DFT results

Q: What does HSE06 on r2SCAN geometries give for beryllium-doped 4H-SiC (P6_3mc) containing 1.3×10²¹ cm⁻³ of substitutional Be_C (2.78% of that sublattice) (neutral dopant in a periodic supercell, quasi-cubic site with 4 Si neighbors, undoped r2SCAN lattice parameters, 3m site symmetry, without SOC) (remark: not checked against measurements; another form is close in energy, and other methods may prefer it; the valence band edge is ill-defined)?
A: The calculated mean energy of the second-lowest minority-spin impurity band in the gap (above the valence band edge) is 1.62 eV, the calculated bottom of the second-lowest minority-spin impurity band in the gap (above the valence band edge) is 1.41 eV, the calculated top of the second-lowest minority-spin impurity band in the gap (above the valence band edge) is 2.26 eV, the filling of the second-lowest minority-spin impurity band in the gap is 13 %, the share on Be of the second-lowest minority-spin impurity band in the gap is 27 % and the share on Be's neighbors of the second-lowest minority-spin impurity band in the gap is 32 %.